{"compound": "Fe2PtNi", "space_group": "I4/mmm, #139", "method": "hybrid DFT (HSE06)", "net magnetization [μ_B/atom]": 1.9}
{"compound": "Cs2RbFeF6(110)", "space_group": "Fm-3m, #225", "system": "6.5 Å slab", "method": "HISS", "net magnetization [μ_B/atom]": 0.5}